DFT results

- PbSiGe2 (R3m): DFT (LDA) lowest zone-centre optic mode frequency (negative when imaginary) 50.14 cm-1
- ordered Sn0.5Si0.5C (P6_3mc): SevenNet-l3i5 (machine-learned potential) lowest zone-centre optic mode frequency (negative when imaginary) 78.88 cm-1
- MgInCH (P4/mmm): DFT-PBE lowest zone-centre optic mode frequency (negative when imaginary) -105.3 cm-1
- AlCu3Ni2 (Pm): EAM (force field) lowest zone-centre optic mode frequency (negative when imaginary) 42.07 cm-1
- BiCa4As (I4mm): DFT-PBE lowest zone-centre optic mode frequency (negative when imaginary) 65.82 cm-1
- YF3 (P-3m1), at 12 GPa: DFT (LDA) lowest zone-centre optic mode frequency (negative when imaginary) 135.6 cm-1
- BiCuK2Br6 (Fm-3m): RPBE lowest zone-centre optic mode frequency (negative when imaginary) -38.89 cm-1
- 2H-Si, (0001) in-plane biaxial strain of -0.75%: DFT-PBEsol lowest zone-centre optic mode frequency (negative when imaginary) 93.76 cm-1
- ordered Hf0.125Ti0.875Si (Pm): PET-OMat-S (machine-learned potential) lowest zone-centre optic mode frequency (negative when imaginary) 120.3 cm-1
- tetragonal FeSi2, uniaxial strain ε = -1.5% along [100]: DFT-PBE lowest zone-centre optic mode frequency (negative when imaginary) 223.3 cm-1
- GaSrGeH (P3m1), (10-10) in-plane biaxial strain of +1%: DFT-PBEsol lowest zone-centre optic mode frequency (negative when imaginary) 113.1 cm-1
- NbP (I4_1md): DFT-PBE lowest zone-centre optic mode frequency (negative when imaginary) 179.3 cm-1
- ordered Cd0.5Zn0.5O (R3m), (0001) in-plane biaxial strain of +1%: PET-OMat-S (machine-learned potential) lowest zone-centre optic mode frequency (negative when imaginary) 67.90 cm-1
- ZrPbO3 (P4mm), (001) in-plane biaxial strain of -0.75%: MACE-MPA-0 (machine-learned potential) lowest zone-centre optic mode frequency (negative when imaginary) -52.69 cm-1
- BaHf3O6 (P4/mmm): MACE-MPA-0 (machine-learned potential) lowest zone-centre optic mode frequency (negative when imaginary) -229.8 cm-1
- TiSiO4 (Cmmm), +1.5% biaxial strain in the (010) plane, other dimensions held: DFT-PBE lowest zone-centre optic mode frequency (negative when imaginary) -137.8 cm-1
- In2PAs (P-4m2): rSCAN lowest zone-centre optic mode frequency (negative when imaginary) 56.68 cm-1
- ZnBeO2 (P3m1), uniaxial strain ε = -0.5% along [1-100]: DFT-PBE lowest zone-centre optic mode frequency (negative when imaginary) 178.6 cm-1, direction-averaged optical dielectric constant 3.853
- Al5GaPAs5 (Cm): GFN1-xTB (tight binding) lowest zone-centre optic mode frequency (negative when imaginary) 47.61 cm-1
- ordered Cd0.5Hg0.5S (P3m1), (10-10) in-plane biaxial strain of -2.4%: DFT-PBE lowest zone-centre optic mode frequency (negative when imaginary) 34.30 cm-1
- InAlO3 (R3c): DFT-PBE lowest zone-centre optic mode frequency (negative when imaginary) 140.6 cm-1, direction-averaged optical dielectric constant 4.227, mean long-wavelength refractive index 2.056, Δn (n_e − n_o) -0.066
- Al3Mg (Cmmm): DFT-PBEsol lowest zone-centre optic mode frequency (negative when imaginary) 114.2 cm-1
- YAuAl (F-43m): MACE-MPA-0 (machine-learned potential) lowest zone-centre optic mode frequency (negative when imaginary) 124.3 cm-1
- Co2PtPdO4 (C2/m): PET-OMat-S (machine-learned potential) lowest zone-centre optic mode frequency (negative when imaginary) 116.4 cm-1
- ScYN2 (P4/mmm): DFT-PBEsol lowest zone-centre optic mode frequency (negative when imaginary) -133.9 cm-1
- TaSi2 (P6_222), with the lattice vectors of TaGe2: PET-OMat-S (machine-learned potential) lowest zone-centre optic mode frequency (negative when imaginary) 92.27 cm-1
- GaSe, nanosheet, uniaxial strain of +1.5% parallel to the shortest primitive vector: DFT-PBEsol lowest zone-centre optic mode frequency (negative when imaginary) 53.14 cm-1
- TiMg2O4 (P-3m1): rigid-ion Morse (force field) lowest zone-centre optic mode frequency (negative when imaginary) -63.19 cm-1
- CuAu-I ordered InGaAs2 (P-4m2), -0.8% biaxial strain in the (001) plane: DFT (LDA) lowest zone-centre optic mode frequency (negative when imaginary) 55.33 cm-1
- SnS (P63mc), on the lattice of PbS: DFT (LDA) lowest zone-centre optic mode frequency (negative when imaginary) 41.38 cm-1
- Sb2OSe2 (P4/nmm): DFT (LDA) lowest zone-centre optic mode frequency (negative when imaginary) -55.80 cm-1
- ordered In0.75Ga0.25As (P-43m), with the lattice vectors of In3GaP4: MACE-MPA-0 (machine-learned potential) lowest zone-centre optic mode frequency (negative when imaginary) 39.46 cm-1